Computed values

crystal, system, functional, remark, "deformation energy, E_def, of the 2D sheet [eV]"
single Y atom on freestanding monolayer h-BN with one B vacancy, transition-state structure for through-plane migration across the sheet, r2SCAN+rVV10, -, 2.49
"one tungsten atom on a suspended hexagonal BN single layer with a four-atom nanopore centred on a missing N site, its three neighbours also missing", transition-state structure for through-plane migration across the sheet, r2SCAN+rVV10, -, 2.82
one Nb atom on free-standing graphene with a six-atom hole (one ring) whose 6 rim atoms each carry one F, at the transition state for passing through, r2SCAN+rVV10, -, 2.29
"lone copper (Cu) atom on free-standing pristine monolayer 1H-WSe2, lattice stretched 4% in both in-plane directions", transition-state structure for through-plane migration across the sheet, r2SCAN+rVV10, -, 2.27
one Y atom on free-standing graphene with a six-atom hole (one ring) whose 6 rim atoms each carry one H, at the transition state for passing through, r2SCAN+rVV10, -, 2.93
Pt single atom on a free-standing 1H-MoSe2 monolayer with a single O-for-Se substitution in the top Se layer, transition-state structure for through-plane migration across the sheet, r2SCAN+rVV10, -, 5.55
one Co adatom on a free-standing one-layer h-BN sheet with a single B vacancy whose 3 rim atoms are O in place of the host atoms, transition-state structure for through-plane migration across the sheet, r2SCAN+rVV10, -, 2.26
one Na atom on free-standing monolayer 1H-WS2 with one S vacancy in the upper face, at the transition state for passing through, r2SCAN+rVV10, -, 7.00
"single Fe atom on free-standing ML 1H-MoS2 with an in-plane S divacancy, both vacancies in the top face at adjacent sites", transition-state structure for through-plane migration across the sheet, r2SCAN+rVV10, -, 3.59
one Ti adatom on free-standing monolayer 1T-PtSe2 with one Pt vacancy, transition-state structure for through-plane migration across the sheet, r2SCAN+rVV10, -, 2.32
one Pb atom on free-standing pristine monolayer GaS, at the transition state for passing through, r2SCAN+rVV10, -, 4.49
one Pd atom on free-standing monolayer 1H-NbS2 with one S vacancy in the upper face, at the transition state for passing through, rev-vdW-DF2, -, 3.09
single Mn atom on free-standing ML 1T-SnS2 with a top-bottom S vacancy pair at the shortest possible separation, transition-state structure for through-plane migration across the sheet, r2SCAN+rVV10, -, 2.47
one niobium atom on an unsupported 1H-MoSe2 monolayer with a pair of selenium vacancies stacked directly above one another in the two faces, transition-state structure for through-plane migration across the sheet, r2SCAN+rVV10, -, 5.73
one In adatom on free-standing monolayer 1H-MoS2 with a 21.8° pentagon-heptagon tilt boundary containing Mo-Mo bonds, transition-state structure for through-plane migration across the sheet, r2SCAN+rVV10, -, 2.60
one titanium atom on an unsupported 1H-MoS2 monolayer with a pair of sulfur vacancies stacked directly above one another in the two faces, transition-state structure for through-plane migration across the sheet, r2SCAN+rVV10, -, 3.91
one Au atom on substrate-free monolayer 1H-MoSe2 with a Mo-centred vacancy including three of its first-shell Se atoms (cut from the top face), transition-state structure for through-plane migration across the sheet, r2SCAN+rVV10, -, 0.76
"one Y atom on free-standing monolayer 1H-MoS2 with a 21.8° tilt boundary of pentagons and heptagons, with Mo-Mo bonds", at the transition state for passing through, r2SCAN+rVV10, -, 3.64
one Sn atom on free-standing monolayer 1H-NbS2 with one S vacancy in the upper face, at the transition state for passing through, rev-vdW-DF2, -, 4.76
one Ga atom on free-standing monolayer 1H-TaS2 with one S vacancy in the upper face, at the transition state for passing through, rev-vdW-DF2, -, 3.95
single Cs atom on freestanding pristine monolayer MoS2 in the 1H phase, transition-state structure for through-plane migration across the sheet, r2SCAN+rVV10, -, 9.98
one Mo atom on free-standing monolayer 1H-WSe2 with two neighbouring Se vacancies in the upper face, at the transition state for passing through, r2SCAN+rVV10, the top is a crossing of two electronic states, 2.06
single Cr atom on freestanding monolayer h-BN with one N vacancy, transition-state structure for through-plane migration across the sheet, r2SCAN+rVV10, -, 6.29
single Cs atom on freestanding pristine monolayer MoTe2 in the 1H phase, transition-state structure for through-plane migration across the sheet, r2SCAN+rVV10, -, 6.04
one potassium atom on an unsupported 1H-WSe2 monolayer with a pair of selenium vacancies stacked directly above one another in the two faces, transition-state structure for through-plane migration across the sheet, r2SCAN+rVV10, "the top is a crossing of two electronic states; the highest hop lies on one face, not in the crossing", 6.13
one Co atom on a perfect GaS monolayer without a substrate, transition-state structure for through-plane migration across the sheet, r2SCAN+rVV10, -, 0.83
"Cd single atom on pristine 1T-phase PtSe2 monolayer, free-standing", transition-state structure for through-plane migration across the sheet, r2SCAN+rVV10, -, 5.00
single Nb atom on freestanding pristine monolayer MoS2 in the 1H phase, transition-state structure for through-plane migration across the sheet, r2SCAN+rVV10, -, 7.81
"Sb single atom on pristine 1T-phase PtSe2 monolayer, free-standing", transition-state structure for through-plane migration across the sheet, r2SCAN+rVV10, -, 4.78
"single Rh atom on free-standing ML 1H-MoS2 with an in-plane S divacancy, both vacancies in the top face at adjacent sites", transition-state structure for through-plane migration across the sheet, r2SCAN+rVV10, -, 3.90
single Zr atom on freestanding pristine monolayer NbS2 in the 1H phase, transition-state structure for through-plane migration across the sheet, rev-vdW-DF2, -, 6.39
one Ga atom on a perfect hexagonal SiO2 bilayer sheet without a substrate, transition-state structure for through-plane migration across the sheet, r2SCAN+rVV10, -, 0.13